SiH3(NMe2) adsorbed on bare monoclinic ZrO2(001), intact molecule, surface coverage 0.93 nm^-2; r2SCAN+rVV10 (remark: the surface is metastable, as it has a lower form; at best metastable, as a reacted form is lower in r2SCAN+rVV10); shortest bond from adsorbate N to surface Zr 2.31 Å; shortest bond from adsorbate H to surface Zr 2.03 Å; shortest bond from adsorbate Si to surface O 1.73 Å; maximum adsorption-induced Si–H bond length change 0.261 Å; maximum adsorption-induced Si–N bond length change 0.150 Å; maximum adsorption-induced C–N bond length change 0.024 Å
O vacancy with 2 N in place of 2 O beside it near the interface of orthorhombic HfO2(100) on amorphous SiO2, within orthorhombic-phase HfO2 at a distance of 0.7 Å from interface 1; r2SCAN (remark: one site in one model; shallow levels aren't counted; involves a charge at which two N have bonded as N2 or its anion; the defect moves or rebonds away from this site; includes a wider rearrangement of the stack; its depth differs with its charge); q_stable at EF = E_VBM of orthorhombic HfO2 6 e; most stable charge state for EF at the conduction band minimum of orthorhombic HfO2 -2 e